Simulation summary

Crystal & Symmetry & System & Functional & Theoretical widest band gap in the vicinity of the Fermi level [eV] & Theoretical HOMO-LUMO energy gap ΔEHL [eV] \\
\hline
RbMgIrCl6 & P312 & neutral interstitial krypton atom, 27 atoms/cell & DFT (LDA) & 1.963 & 1.963 \\